Calculated properties

We ran r²SCAN on the complex formed by tungsten incorporated on the hafnium sublattice and hydrogen in an interstitial position in ordered Hf0.5Zr0.5O2 (Pc) (net magnetization 1 μB (q = +2), 2 μB (q = +1), metastable geometry for q = +1) (remark: the pair isn't bound at some charges; such barriers missed their lab check, and real ones can be far lower) and found that its Marcus capture barrier (electron capture at charge +2) is 0.30 eV.
We ran DD-r2SCAN on an oxygen self-interstitial in cubic Y2O3 (Ia-3) (spin-polarized, total moment 1 μB at charge state +1 and 0 μB at charge state 0) (remark: from an extrapolated curve; such barriers missed their lab check, and real ones can be far lower) and found that its Marcus capture barrier (electron capture at charge +1) is 2.21 eV.
We ran HISS on an aluminum self-interstitial in alpha-Al2O3 (spin-polarized, total moment 1 μB at charge state +2 and 0 μB at charge state +1) (remark: one charge is never the lowest (negative U); such barriers missed their lab check, and real ones can be far lower) and found that its Marcus capture barrier (electron capture at charge +2) is 0.03 eV.
When the complex formed by calcium incorporated on the gallium sublattice and the gallium vacancy in β-Ga2O3 (C2/m) (at Ga sites with 4 O neighbors (average 1.84 Å) and 6 O neighbors (average 2.00 Å), spin moment 2 μB in the 0 charge state and 1 μB in the -1 charge state) is calculated with r²SCAN (remark: the same atoms are lower as another defect; the spin is unsure; such barriers missed their lab check, and real ones can be far lower), the Marcus capture barrier (electron capture at charge 0) is 0.44 eV.
When a vacancy of Be in wurtzite BeO (P63mc) (net spin 2 μB at charge 0 and 1 μB at charge -1) is calculated with HSE06 (remark: the carrier changes its orbital on the way; such barriers missed their lab check, and real ones can be far lower), the Marcus capture barrier (hole capture at charge -1) is 0.18 eV.
We ran DD-r2SCAN on W on Hf's site next to a vacancy of Hf in monoclinic HfO2 (P21/c) (net spin 1 μB at charge +1 and 0 μB at charge 0, in a metastable form at charge 0) (remark: one charge is never the lowest (negative U); such barriers missed their lab check, and real ones can be far lower) and found that its Marcus capture barrier (electron capture at charge +1) is 1.10 eV.
We ran HISS on the complex formed by silicon incorporated on the aluminum sublattice and the nitrogen vacancy in wurtzite AlN (P63mc) (spin-polarized, total moment 0 μB at charge state +2 and 1 μB at charge state +1) (remark: the pair isn't bound at some charges; such barriers missed their lab check, and real ones can be far lower) and found that its Marcus capture barrier (electron capture at charge +2) is 0.92 eV and its Marcus capture barrier (hole capture at charge +1) is 1.84 eV.
We ran HSE06 on interstitial O next to interstitial O in β-Si3N4 (P63/m) (net spin 0 μB at charge -2 and 1 μB at charge -3, in a metastable form at charge -2) (remark: a lower electronic state was found; one charge is never the lowest (negative U); the pair isn't bound at some charges; other motions may carry the capture; from an extrapolated curve; such barriers missed their lab check, and real ones can be far lower) and found that its Marcus capture barrier (hole capture at charge -3) is 0.00 eV.
We ran HISS on interstitial C in C (Fd-3m) (net spin 1 μB at charge +1 and 0 μB at charge 0) (remark: the spin is unsure; may be a broken-symmetry spin state; other motions may carry the capture; such barriers missed their lab check, and real ones can be far lower) and found that its Marcus capture barrier (hole capture at charge 0) is 1.88 eV.
When the complex formed by arsenic incorporated on the nitrogen sublattice and boron incorporated on the gallium sublattice in hexagonal GaN (spin-polarized, total moment 1 μB at charge state +1 and 0 μB at charge state 0) is calculated with r²SCAN (remark: from an extrapolated curve; such barriers missed their lab check, and real ones can be far lower), the Marcus capture barrier (electron capture at charge +1) is 1.52 eV, the classical capture barrier from the configuration-coordinate curves (hole capture at charge 0) is 0.02 eV and the Marcus capture barrier (hole capture at charge 0) is 0.03 eV.
When the complex formed by nitrogen incorporated on the oxygen sublattice and the oxygen vacancy in bixbyite In2O3 (net magnetization 1 μB (q = +2), 0 μB (q = +1), metastable geometry for q = +1) is calculated with HSE06 (remark: one charge is never the lowest (negative U); the host also self-traps holes; such barriers missed their lab check, and real ones can be far lower), the Marcus capture barrier (hole capture at charge +1) is 0.01 eV.
When Tc on Ti's site in rutile TiO2 (P42/mnm) (net spin 3 μB at charge -2 and 4 μB at charge -3) is calculated with DD-r2SCAN (remark: depends on the cell's size; from an extrapolated curve; such barriers missed their lab check, and real ones can be far lower), the Marcus capture barrier (electron capture at charge -2) is 0.01 eV.